Computed values

We ran r²SCAN on La₂Cr₃O₁₂ (lanthanum chromium oxide) (Fddd, #70) and found that its r2SCAN gap without the coupling is 2.53 eV.
When Ba₂TiSe₄ (barium titanium selenide) (P2₁/m, #11) is calculated with r2SCAN+rVV10, the shear modulus is 14.2 GPa, the Young's modulus is 37.1 GPa, the Poisson ratio is 0.30, the density is 4.89 g/cm³, the hydrostatic bulk modulus is 28.8 GPa and the universal anisotropy index is 2.3.
When Sr3NiAg (C2/m) is calculated with r²SCAN, the states at the Fermi level per eV per atom of its element (Sr 4d) is 0.68, the states at the Fermi level per eV per atom of its element (Ni 3d) is 0.52 and the states at the Fermi level per eV per atom of its element (Ag 4d) is 0.024.
When the Ce-Pd-Sn compound CePdSn (P6̄2m, #189) is calculated with r²SCAN, the states at the Fermi level per eV per atom of its element (Ce 5d) is 0.33, the states at the Fermi level per eV per atom of its element (Ce 4f) is 0.19, the states at the Fermi level per eV per atom of its element (Pd 4d) is 0.085, the states at the Fermi level per eV per atom of its element (Sn 5s) is 0.026 and the states at the Fermi level per eV per atom of its element (Sn 5p) is 0.16.
When Ag2AuSiTe4 (I-42m) is calculated with r2SCAN+rVV10, the plasma frequency is 2.65 eV, the rms Fermi velocity is 3.48 ×10⁵ m/s, the resistivity times mean free path is 26.6 ×10⁻¹⁶ Ω m², the lowest plasma frequency is 2.54 eV, the highest plasma frequency is 2.70 eV and the resistivity times mean free path along best axis is 24.5 ×10⁻¹⁶ Ω m².
We ran r2SCAN+rVV10 on C₇H₇NO₂ (P2₁, #4) and found that its distance to the next valence band is 0.01 eV.
We ran r²SCAN on CaCo₂Si (calcium cobalt silicide) (R3̄m, #166) and found that its plasma frequency is 4.29 eV, its rms Fermi velocity is 6.33 ×10⁵ m/s, its resistivity times mean free path is 20.4 ×10⁻¹⁶ Ω m², its lowest plasma frequency is 0.65 eV, its highest plasma frequency is 5.23 eV and its resistivity times mean free path along best axis is 14.0 ×10⁻¹⁶ Ω m².
When Cu₂ZrTe₂Se (C2/m, #12) is calculated with r²SCAN, the mean Bader basin volume (Cu) is 14.8 Å³, the mean Bader basin volume (Zr) is 14.6 Å³, the mean Bader basin volume (Te) is 36.4 Å³ and the mean Bader basin volume (Se) is 30.5 Å³.
We ran r²SCAN on Mg3IrH5 (C2) and found that its electron effective mass is 0.54 m_e.
We ran r²SCAN on LaCuGe₃ (lanthanum copper germanide) (Cmmm, #65) and found that its electrons per atom (filled shells, La 5d) is 2.3, its band centre from the Fermi level (filled shells, La 5d) is -2.84 eV, its electrons per atom (filled shells, La 4f) is 0.2, its band centre from the Fermi level (filled shells, La 4f) is -1.92 eV, its electrons per atom (filled shells, Cu 3d) is 9.7 and its band centre from the Fermi level (filled shells, Cu 3d) is -4.02 eV.
We ran r2SCAN+U on CaMgMnF₆ (calcium magnesium manganese fluoride) (P3̄1c, #163) and found that its shear modulus is 36.7 GPa, its Young's modulus is 96.1 GPa, its Poisson ratio is 0.31, its density is 3.38 g/cm³, its hydrostatic bulk modulus is 78.5 GPa and its universal anisotropy index is 0.77.
We ran r2SCAN+rVV10 on Y₆BiSb₂Te₃ (C2/m, #12) and found that its resistivity times mean free path along worst axis is 24.5 ×10⁻¹⁶ Ω m².
We ran r²SCAN on the Mg-Pd-Pt compound MgPdPt₄ (P2₁/m, #11) and found that its interband ε2 (0.5 eV) is 145, its interband ε2 (0.75 eV) is 80, its interband ε2 (1 eV) is 55, its interband ε2 (1.25 eV) is 38, its interband ε2 (1.5 eV) is 29 and its interband ε2 (2 eV) is 18.
We ran r2SCAN+rVV10 on RbAgTiTe₃ (rubidium silver titanium telluride) (P2₁/m, #11) and found that its volume is 30 Å³/atom.
When Sc3Pt2Sn3 (P-62m) is calculated with r²SCAN, the plasma frequency is 4.34 eV, the rms Fermi velocity is 5.71 ×10⁵ m/s, the resistivity times mean free path is 15.8 ×10⁻¹⁶ Ω m², the lowest plasma frequency is 3.48 eV, the highest plasma frequency is 5.69 eV and the resistivity times mean free path along best axis is 9.95 ×10⁻¹⁶ Ω m².
When Sr3Ga3Al (C2/m) is calculated with r²SCAN, the formation energy is -0.5 eV/atom.
We ran r²SCAN on TlSc(SeO₄)₂ (C2/m, #12) and found that its volume is 17 Å³/atom.
When RbBaNbS₄ (rubidium barium niobium sulfide) (P2₁/m, #11) is calculated with r2SCAN+rVV10, the hole mass (along b) is 0.72 m_e, the hole mass (at 13° from [10−1]) is 3.2 m_e and the hole mass (along [101]) is 14 m_e.
We ran r2SCAN+U on TlHgFeF₆ (thallium mercury iron fluoride) (P3̄1c, #163) and found that its sizes of spin moments (with spin-orbit coupling, Fe) is 4.09 μB.
When BaBi₂O₄ (barium bismuth oxide) (C2/m, #12) is calculated with r2SCAN+rVV10, the hole density of states mass is 4.0 m_e, the effective density of valence states at 300 K is 2e+20 per cm³ and the distance to the next valence band is 0.16 eV.
We ran r2SCAN+rVV10 on Ba2ScGaS5 (Cmc21) and found that its hydrostatic bulk modulus is 48.9 GPa.
When antiperovskite Ba₃SnO (Pm3̄m, #221) is calculated with r2SCAN+rVV10, the colour CIELAB (L*) is 69, the colour CIELAB (a*) is -2, the colour CIELAB (b*) is 8 and the colour CIELAB (C*) is 8.
We ran r²SCAN on Mg₃Ni₂Si (magnesium nickel silicide) (Fd3̄m, #227) and found that its bulk modulus is 98 GPa.
When the Ti-Mn-Ga compound TiMn₄Ga (C2/m, #12) is calculated with r²SCAN, the states at the Fermi level per eV per atom of its element (Ti 3d) is 1.36, the states at the Fermi level per eV per atom of its element (Mn 3d) is 0.51, the states at the Fermi level per eV per atom of its element (Ga 4s) is 0.038 and the states at the Fermi level per eV per atom of its element (Ga 4p) is 0.34.